First-principles data

Crystal  Space group  Case  Method  Result
trigonal Al2Cu  P-3m1, no. 164  (0001)-plane biaxial strain: -2%  r²SCAN  density of electronic states g(E) within roughly 0.2 eV on either side of the Fermi level 0.208 states/eV per atom; average vF 11.23 10⁵ m/s; ΔE vs. the undeformed cell 8.757 meV/atom; mean in-plane stress σ∥ (positive = tensile) -4.828 GPa
trigonal ZrSnS4  P3m1, no. 156  -  PBE0@PBE  computed electronic band gap 2.53 eV